Calculated properties

| Formula | System | Functional | Remark | ⁷¹Ga QCC (C_Q) [MHz] |
|---|---|---|---|---|
| amorphous Ga2O3 | Ga atom (bonded to 4 O; 3.85 Å from the defect) at an O vacancy (charge 0; the missing O was bonded to 3 Ga; nearest metals Ga at 1.3 Å, Ga at 1.8 Å, Ga at 1.9 Å, Ga at 3.2 Å and Ga at 3.4 Å) | HSE06 on r2SCAN geometries | such values missed their lab check; a learned potential made the glass; includes a lasting rearrangement of the glass; the sign means little, as η is near 1 | -23.0 |
| amorphous InGaZnO4 (cooled at 3 K/ps) | Ga atom (bonded to 4 O; 3.33 Å from the defect) at interstitial H (charge -1; as H on metal; nearest metals Zn at 1.7 Å, In at 1.8 Å, In at 2.8 Å, Ga at 3.3 Å and Zn at 3.5 Å) | HSE06 on r2SCAN geometries | such values missed their lab check; a learned potential made the glass; usually not the lowest form at this charge | 17.6 |
| amorphous indium gallium zinc oxide with an atomic ratio of In:Ga:Zn = 1:3:2 | Ga atom (bonded to 5 O; to 6 O without the defect; 3.85 Å from the defect) at interstitial H (charge -1; as a hydroxyl; nearest metals Zn at 2.4 Å, In at 2.7 Å, Ga at 2.7 Å, Zn at 2.7 Å and In at 2.8 Å) | LAK on r2SCAN geometries | such values missed their lab check; a learned potential made the glass; metals trap two of the electrons, and in HSE06 such forms are almost never as stable as charge +1; includes a lasting rearrangement of the glass | 22.6 |
| amorphous In-Ga-Zn oxide (In:Ga:Zn = 2:2:1) | Ga atom (bonded to 4 O at 1.84 to 1.90 Å), defect-free, quenched sample 8 | r2SCAN with semicore states | such values missed their lab check; a learned potential made the glass; the sign means little, as η is near 1 | 10.9 |